compound  symmetry  functional  Vzz at the Fe nucleus [×10²¹ V/m²]  quadrupole asymmetry parameter for iron  Vzz at the Cl nucleus [×10²¹ V/m²]  quadrupole asymmetry parameter for chlorine  absolute value of eQV_zz/h at the chlorine nucleus [MHz]  highest-frequency Cl NQR line [MHz]
FeC6O4Cl2·3H2O  C2/c, #15  r2SCAN+U+rVV10  18.2  0.05  36.2  0.13  71.6  35.9